{"formula": "palladium cadmium arsenide (PdCdAs)", "sg": "I4/mmm, #139", "xc": "DFT (r2SCAN)", "bulk modulus B [GPa]": 95}
{"formula": "magnesium hafnium germanide (Mg2Hf3Ge3)", "sg": "P63/mcm, #193", "xc": "DFT (r2SCAN)", "bulk modulus B [GPa]": 110}
{"formula": "manganese iron carbide (Mn2FeC)", "sg": "P21/c, #14", "xc": "DFT (r2SCAN)", "bulk modulus B [GPa]": 115}
{"formula": "Hf4ZrAl3C7", "sg": "P63/mmc", "xc": "DFT (r2SCAN)", "bulk modulus B [GPa]": 218}
{"formula": "pyrochlore Ca2Ru2O7", "xc": "DFT (r2SCAN)", "bulk modulus B [GPa]": 168}
{"formula": "CuZn3InS5", "sg": "P1", "xc": "DFT (r2SCAN)", "bulk modulus B [GPa]": 76}
{"formula": "Fe2ZnAl3 intermetallic", "sg": "C2, #5", "xc": "DFT (r2SCAN)", "bulk modulus B [GPa]": 119}
{"formula": "cobalt silicide (Co3Si8)", "sg": "Pm-3m, #221", "xc": "DFT (r2SCAN)", "bulk modulus B [GPa]": 158}
{"formula": "iron gallium nitride (Fe2Ga3N5)", "sg": "Imm2, #44", "xc": "DFT (r2SCAN)", "bulk modulus B [GPa]": 185}
{"formula": "Be3 N2 O6 Si3", "sg": "R3, #146", "xc": "DFT (r2SCAN)", "bulk modulus B [GPa]": 188}
{"formula": "radium technetium oxide (RaTcO3)", "sg": "Pm-3m, #221", "xc": "DFT (r2SCAN)", "bulk modulus B [GPa]": 176}
{"formula": "scandium zinc carbide (Sc3ZnC)", "sg": "Pm-3m, #221", "xc": "DFT (r2SCAN)", "bulk modulus B [GPa]": 100}